Calculated properties

PBEsol run on spinel GeNi2O4, at 8 GPa finished: theoretical band gap = 0.61 eV
r2SCAN run on K4Br3Cl in Imm2 finished: average distance d_avg from Br to the 5 nearest atoms = 3.239 angstrom
DD-r2SCANH run on magnesium cadmium oxide MgCdO2 in I-42d, at 12 GPa finished: theoretical direct gap Eg,dir = 4.051 eV
HSE06 run on chalcopyrite BeN2Si, +1.5% biaxial strain in the (100) plane, other dimensions held finished: theoretical direct gap Eg,dir = 4.903 eV
rMS-RPBEl run on tin arsenide SnAs in P6_3/mmc finished: V/N = 29.0 A^3/atom
HSE06 run on TaNbCu3Al3 in P4mm, +1.5% biaxial strain in the (001) plane finished: DOS within ~0.2 eV of EF = 0.361 states/eV per atom, E(ε) − E(0) = 4.643 meV atom⁻¹, average in-plane stress (tensile positive) = 3.119 GPa
HSEsol run on strontium vanadium oxide SrVO2 in R-3m (remark: not the ground state) finished: magnetization M = 0.75 μ_B/atom
HSE06 run on Ca4PbTe5 in I4/mmm finished: theoretical band gap = 1.72 eV